r²SCAN predicts that polar orthorhombic (Pca21) HfO2 with La on 6.25% of the cation sites and compensating vacancies on 1.56% of the O sites (stress-free, one quasi-random Hf30La2O63 cell) (remark: not checked against measurements) has a Hill-averaged bulk modulus of 202 GPa and a Hill shear modulus, GH of 104 GPa.
r²SCAN+rVV10 predicts that O2 adsorbed on TiN(111), with a full layer of O in the places of the next N, and H on one O in three (coverage 1.08 per nm², intact) (remark: an idealized termination; at best metastable, as a reacted form is lower in r2SCAN+rVV10; a bond of the surface opens) has a net QTAIM charge of the adsorbate of -1.04 e, a ΔWF on adsorption of 1.16 eV and an absolute net spin population of the adsorbate from Hirshfeld analysis of 0.00 μ_B.